[PBEsol ΔSCF on r2SCAN+rVV10 geometries] bare Cu(111), surface Cu atom (bonded to 9 Cu, and to I of the adsorbate; level with the adsorbate-free surface's top heavy atom; one of 5 alike) beside reacted SiH2I2 (split into H2ISi (on Cu) and I (on Cu)), coverage 1.14 per nm² (remark: its lab check passed, but had no case like this; other products may be lower): core-level Cu 2p3/2 binding energy (from the Fermi level, calibrated to one measured line) = 932.71 eV, core-level Cu 2p3/2 binding-energy shift (relative to the substrate's own line) = -0.11 eV